First-principles data

* intermetallic Mg2In6Ga (No. 71): DFT (LDA) density of states within about 0.4 eV of the Fermi energy 0.420 states/eV per atom
* Y4ScP5 (yttrium scandium phosphide) (No. 87): DFT-PBEsol density of states within about 0.4 eV of the Fermi energy 0.128 states/eV per atom
* Zr4Ti3N7 (zirconium titanium nitride) (No. 2), Fe substituting for Ti (site 2 of 2), site fraction 1/6: HISS (remark: doubtful: the cells may be in different spin or electronic states, so their differences needn't come from the stated change) density of states within about 0.4 eV of the Fermi energy 0.173 states/eV per atom, spin polarization P close to the Fermi level 4.24 %, total magnetization of the cell 3.052 μB
* NbS (niobium sulfide) (No. 156), Sc substituting for Nb, site fraction 1/18: DFT-PBEsol density of states within about 0.4 eV of the Fermi energy 0.566 states/eV per atom
* intermetallic ZrVMn4 (No. 216), neutral Mn vacancy, 24-atom simulation cell: DFT-PBEsol density of states within about 0.4 eV of the Fermi energy 1.428 states/eV per atom, spin polarization P close to the Fermi level 2.41 %, total magnetization of the cell 1.498 μB, largest single-site spin moment (m_max) 0.175 μB
* HfVPd3Te10 (P1), neutral Te vacancy (site 9 of 10), 30-atom cell: DFT-HSE06 density of states within about 0.4 eV of the Fermi energy 0.345 states/eV per atom, spin polarization P close to the Fermi level 1.01 %, total magnetization of the cell 2.429 μB, largest single-site spin moment (m_max) 1.729 μB
* LaPt3B (lanthanum platinum boride) (No. 99), Au substituting for Pt (9-fold site), 5.56% Au-doped: DFT-PBEsol density of states within about 0.4 eV of the Fermi energy 0.284 states/eV per atom
* FrCoBr3 (francium cobalt bromide) (No. 194): DFT-PBEsol density of states within about 0.4 eV of the Fermi energy 0.731 states/eV per atom, spin polarization P close to the Fermi level -68.76 %, largest single-site spin moment (m_max) 2.377 μB